Q: What does r²SCAN give for Au₂CoLa₅(0 1 0) surface (space group Pbam) (6.2 Å thin film)?
A: The density of states within about 0.2 eV of the Fermi level is 1.098 states/eV per atom.

Q: What does HSE06 give for Pd₃Hf₅(1 1 0) surface (space group P4/mmm) (9.1 Å thin film)?
A: The density of states within about 0.2 eV of the Fermi level is 0.540 states/eV per atom.

Q: What does r²SCAN give for the (001) surface of Mg6Ga5Al (space group Immm) (6.4 Å film) (remark: doubtful)?
A: The density of states within about 0.2 eV of the Fermi level is 0.312 states/eV per atom.

Task: estimate the HSE12 result for Ir₅VNb₄(1 1 0) surface (space group P4/mmm) (8.0 Å thin film).
Answer: density of states within about 0.2 eV of the Fermi level 0.689 states/eV per atom

Task: estimate the PBEsol result for InPt₅ (space group C2/m).
Answer: density of states within about 0.2 eV of the Fermi level 0.913 states/eV per atom

Task: estimate the PBEsol result for the (110) surface of SrLa4 (space group I4/mmm) (7.8 Å film) (remark: doubtful).
Answer: density of states within about 0.2 eV of the Fermi level 1.490 states/eV per atom

Task: estimate the BEEF-vdW result for BaRhAg2In4 (space group R-3m).
Answer: density of states within about 0.2 eV of the Fermi level 0.411 states/eV per atom

Q: What does LDA give for Cu₂Ti₃ (space group I4/mmm)?
A: The density of states within about 0.2 eV of the Fermi level is 1.091 states/eV per atom.

Task: estimate the PBEsol result for CrThS₃(0 0 1) surface (space group Pnma) (8.8 Å thin film) (remark: not the ground state).
Answer: density of states within about 0.2 eV of the Fermi level 0.333 states/eV per atom, spin polarisation near the Fermi level -3.62 % and largest spin moment on one atom 2.992 μB

Q: What does HISS give for Ir₂Lu₅(0 0 1) surface (space group C2/c) (3.5 Å thin film)?
A: The density of states within about 0.2 eV of the Fermi level is 0.809 states/eV per atom.

Q: What does LDA give for AlZnPdBa (space group R3m)?
A: The density of states within about 0.2 eV of the Fermi level is 0.732 states/eV per atom and the mean Fermi velocity is 4.870 10⁵ m/s.

Q: What does LDA give for MoZrGe(1 0 0) surface (space group Pnma) (10.5 Å thin film)?
A: The density of states within about 0.2 eV of the Fermi level is 0.678 states/eV per atom.

Task: estimate the HSE06 result for Bi₄Sn₂In₅(1 0 0) surface (space group P2/m) (8.3 Å thin film).
Answer: density of states within about 0.2 eV of the Fermi level 0.413 states/eV per atom

Q: What does LDA give for GaTi₃C(1 0 0) surface (space group P4/mbm) (11.6 Å thin film)?
A: The density of states within about 0.2 eV of the Fermi level is 0.895 states/eV per atom.

Q: What does r²SCAN give for AlNi₂Ti₂(1 0 1) surface (space group P4/mbm) (9.6 Å thin film)?
A: The density of states within about 0.2 eV of the Fermi level is 0.721 states/eV per atom.

Q: What does PBEsol give for RuCr₄ (space group I4/m)?
A: The density of states within about 0.2 eV of the Fermi level is 1.149 states/eV per atom, the shear modulus (Hill average) is 119.9 GPa, the Young's modulus (Hill average) is 316.3 GPa, the elastic constant C11 is 448.3 GPa, the elastic constant C12 is 228.8 GPa and the elastic constant C13 is 199.8 GPa.

Q: What does r2SCAN+D3(BJ) give for a 2D sheet of WTaS₃Te (space group Cm) (1 monolayer)?
A: The density of states within about 0.2 eV of the Fermi level is 0.509 states/eV per atom.

Q: What does r²SCAN give for Al₂Ni₂Co(0 0 1) surface (space group I4/mmm) (14.4 Å thin film)?
A: The density of states within about 0.2 eV of the Fermi level is 0.594 states/eV per atom.

Q: What does PBEsol give for D023 ZrAl3 (space group I4/mmm)?
A: The density of states within about 0.2 eV of the Fermi level is 0.269 states/eV per atom.

Q: What does LDA give for AuPd₃(1 0 0) surface (space group I4/mmm) (9.8 Å thin film)?
A: The density of states within about 0.2 eV of the Fermi level is 1.661 states/eV per atom.

Q: What does PBEsol give for Al₂Th₂C₃(0 1 0) surface (space group Pnnm) (11.5 Å thin film)?
A: The density of states within about 0.2 eV of the Fermi level is 0.226 states/eV per atom.

Q: What does LDA give for Eu₂O₂S(101̄1) surface (space group P3̄m1) (11.9 Å thin film)?
A: The density of states within about 0.2 eV of the Fermi level is 1.760 states/eV per atom, the spin polarisation near the Fermi level is 99.98 % and the largest spin moment on one atom is 6.213 μB.

Task: estimate the LDA result for Mo₂Nb (space group P3̄m1).
Answer: density of states within about 0.2 eV of the Fermi level 0.592 states/eV per atom

Task: estimate the r²SCAN result for a thin (110)-oriented layer of Rh₄Ir (around 8 Å thick, {210} surface in the parent cubic setting, substitutional Cu on the outermost Rh sites).
Answer: density of states within about 0.2 eV of the Fermi level 1.166 states/eV per atom